crystal & symmetry & case & method & remark & result \\
\hline
B2 LiMg & Pm-3m & - & PBE+D3(BJ) & - & density of electronic states g(E) within roughly 0.2 eV on either side of the Fermi level 0.401 states/eV per atom; Fermi-surface average of v_F 9.282 10⁵ m/s; VRH shear modulus G 19.64 GPa; E_Hill 48.27 GPa; C11 41.96 GPa; C12 23.50 GPa \\
PtRhCo2 & R-3m & - & GGA-PBE & - & density of electronic states g(E) within roughly 0.2 eV on either side of the Fermi level 1.249 states/eV per atom; Fermi-surface average of v_F 3.273 10⁵ m/s; spin polarization near the Fermi level -54.60 %; largest on-site spin moment 1.930 Bohr magnetons; direction-averaged Drude plasma frequency 6.382 eV; Drude ħω_p (ab-plane component) 7.038 eV \\
PbGa5P4 & R3m & - & DFT-LDA & - & density of electronic states g(E) within roughly 0.2 eV on either side of the Fermi level 0.098 states/eV per atom \\
Ag2CuSn & Pmm2 & +1% (001) biaxial strain & DFT-LDA & doubtful: the k-mesh, or the interpolation on it, may be too coarse & density of electronic states g(E) within roughly 0.2 eV on either side of the Fermi level 0.269 states/eV per atom \\
TiSn & P63/mmc & - & GGA-PBEsol & doubtful & density of electronic states g(E) within roughly 0.2 eV on either side of the Fermi level 1.020 states/eV per atom \\
LaZn2 & Imma & +1.6% biaxial strain in the (001) plane, other dimensions held & r2SCAN meta-GGA & - & density of electronic states g(E) within roughly 0.2 eV on either side of the Fermi level 0.824 states/eV per atom; strain energy per atom 4.039 meV atom⁻¹; mean in-plane stress σ_∥ (positive = tensile) 2.078 GPa \\
Ni3Ag3Sn2 & Pm & - & SCAN & - & density of electronic states g(E) within roughly 0.2 eV on either side of the Fermi level 0.503 states/eV per atom \\
Li3TaAs2Cl2 & Fmm2 & at 3 gigapascals & GGA-PBEsol & doubtful & density of electronic states g(E) within roughly 0.2 eV on either side of the Fermi level 0.312 states/eV per atom \\
TiVO4 & - & 2D sheet & GGA-PBEsol & - & density of electronic states g(E) within roughly 0.2 eV on either side of the Fermi level 0.562 states/eV per atom; spin polarization near the Fermi level 99.81 %; largest on-site spin moment 0.931 Bohr magnetons \\
In3N2Sb & I-4m2 & - & WC & - & density of electronic states g(E) within roughly 0.2 eV on either side of the Fermi level 0.304 states/eV per atom \\
ScTaSe2Te2 & - & 2D sheet & GGA-PBEsol & - & density of electronic states g(E) within roughly 0.2 eV on either side of the Fermi level 0.280 states/eV per atom \\
TaZn2 & Cmmm & +1.6% strain along [001], no Poisson relaxation & PW91 & - & density of electronic states g(E) within roughly 0.2 eV on either side of the Fermi level 0.289 states/eV per atom \\
Mg2Sn2STe3 & Pmmm & +4.5% biaxial strain in the (001) plane, other dimensions held & GGA-PBE & - & density of electronic states g(E) within roughly 0.2 eV on either side of the Fermi level 0.089 states/eV per atom \\
V2RuCoSi2 & R-3m & -1.5% (0001) biaxial strain & LAK & - & density of electronic states g(E) within roughly 0.2 eV on either side of the Fermi level 0.806 states/eV per atom \\
Zr3CN2 & Immm & - & GGA-PBE & - & density of electronic states g(E) within roughly 0.2 eV on either side of the Fermi level 0.293 states/eV per atom; direction-averaged Drude plasma frequency 6.682 eV; directionally averaged resistivity–mean free path product 9.584 10⁻¹⁶ Ω m² \\
MoNb & P4/mmm & with the lattice vectors of MoNi & GGA-PBE & doubtful & density of electronic states g(E) within roughly 0.2 eV on either side of the Fermi level 1.298 states/eV per atom \\